HSE06 gives the vacancy-Mg pair (V_O–Mg_Hf) in HfZrO₄ (No. 7) (polar orthorhombic phase, Hf and Zr in alternate (001) planes, charge +1, spin 1/2, on the O site with 2 Hf and 1 Zr at a mean 2.11 Å, about C1 symmetry, nucleus: O with 2 Hf at 2.15 to 2.22 Å and 2 Zr at 2.20 to 2.22 Å, 2.73 Å from the atom with the most spin) (remark: this charge is never the stable one) a p-orbital spin population in the atom's PAW sphere of 0.018 electrons. HSE06 predicts that the Mg-Mg pair (Mg_Al–Mg_Al) in wurtzite AlN (No. 186) (charge +1, spin 3/2, about C1 symmetry, nucleus: N with 3 Al at 1.90 to 1.94 Å and 1 Mg at 2.13 Å, 3.46 Å from the atom with the most spin) has a p-orbital spin population in the atom's PAW sphere of 0.432 electrons. HSE06 predicts that Si on Y's site in cubic Y2O3 (Ia-3) (charge +2, spin 1/2, on the Y site with 6 O at a mean 2.28 Å, about C1 symmetry, nucleus: O with 4 Y at 2.21 to 2.37 Å, 2.67 Å from the atom with the most spin) has a p-orbital spin population in the atom's PAW sphere of 0.077 electrons. HSE06 gives the Zr-C pair (Zr_Hf–C_O) in monoclinic HfO₂ (charge +3, spin 1/2, on the O site with 3 Hf at a mean 2.08 Å, about C1 symmetry, nucleus: O with 1 C at 1.40 Å and 3 Hf at 2.19 to 2.60 Å, 1.4 Å from the atom with the most spin) a p-orbital spin population in the atom's PAW sphere of 0.060 electrons. HSE06 predicts that Al at the B position in h-BN (at the measured lattice, charge -1, spin 1/2, about Cs symmetry, nucleus: N with 2 B at 1.41 Å and 1 Al at 1.79 Å, 3.34 Å from the atom with the most spin) (remark: this charge is never the stable one) has a p-orbital spin population in the atom's PAW sphere of 0.030 electrons. HSE06 gives the N-C pair (N_O–C_O) in monoclinic ZrO₂ (No. 14) (charge +2, spin 1/2, on the O site with 3 Zr at a mean 2.09 Å and the O site with 3 Zr at a mean 2.09 Å, about C1 symmetry, nucleus: O with 4 Zr at 2.09 to 2.32 Å, 4.09 Å from the atom with the most spin) a p-orbital spin population in the atom's PAW sphere of 0.011 electrons. HSE06 predicts that Ga on Al's site next to N on O's site in α-Al2O3 (R-3c) (charge +2, spin 1/2, about C1 symmetry, nucleus: O with 3 Al at 1.87 to 2.06 Å and 1 Ga at 2.01 Å, 2.54 Å from the atom with the most spin) has a p-orbital spin population in the atom's PAW sphere of 0.042 electrons. HSE06 predicts that the vacancy-N pair (V_Mg–N_O) in rock salt MgO (charge +1, spin 1, about Cs symmetry, nucleus: O with 5 Mg at 2.00 to 2.07 Å, 2.97 Å from the atom with the most spin) has a p-orbital spin population in the atom's PAW sphere of 0.011 electrons. HSE06 predicts that Si on Hf's site next to interstitial H in HfSiO4 (I41/amd) (charge 0, spin 1/2, about C1 symmetry, nucleus: O with 1 H at 0.98 Å, 1 Si at 1.64 Å and 1 Hf at 2.28 Å, 2.87 Å from the atom with the most spin) (remark: this charge is never the stable one) has a p-orbital spin population in the atom's PAW sphere of 0.020 electrons. HSE06 predicts that In on Ga's site next to a vacancy of Ga in wurtzite GaN (P63mc) (charge 0, spin 3/2, about Cs symmetry, nucleus: N with 3 Ga at 1.94 Å, with the most spin) has a p-orbital spin population in the atom's PAW sphere of 0.524 electrons. HSE06 predicts that the Y-Ge pair (Y_La–Ge_La) in A-type La₂O₃ (charge 0, spin 1/2, about Cs symmetry, nucleus: O with 1 Ge at 1.92 Å, 2 La at 2.47 Å and 1 Y at 2.51 Å, 1.92 Å from the atom with the most spin) (remark: this charge is never the stable one) has a p-orbital spin population in the atom's PAW sphere of 0.105 electrons. HSE06 predicts that Al at the Ge position in alpha-quartz GeO₂ (No. 152) (charge 0, spin 1/2, about C1 symmetry, nucleus: O with 1 Al at 1.72 Å and 1 Ge at 1.72 Å, 2.68 Å from the atom with the most spin) (remark: HSE06, which gave the structure, may spread the hole too far) has a p-orbital spin population in the atom's PAW sphere of 0.108 electrons. HSE06 gives an Ag interstitial defect in β-Si₃N₄ (charge 0, spin 1/2, about C3h symmetry, nucleus: N with 3 Si at 1.75 to 1.77 Å and 1 Ag at 2.53 Å, 2.53 Å from the atom with the most spin, mean of 3 alike) a p-orbital spin population in the atom's PAW sphere of 0.035 electrons. HSE06 predicts that the Cu-Sn pair (Cuᵢ–Sn_Si) in α-quartz SiO₂ (charge +2, spin 1/2, about C1 symmetry, nucleus: O with 2 Si at 1.62 to 1.65 Å, 2.58 Å from the atom with the most spin) has a p-orbital spin population in the atom's PAW sphere of 0.009 electrons.